Crystal  Space group  Functional  Near-Fermi-level density of states (DOS, window half-width ≈ 0.4 eV) [states/eV per atom]
IrPd3As8  R-3  DFT (PBEsol)  0.331
Nb2PtNi  P4/mmm  DFT (PBEsol)  0.722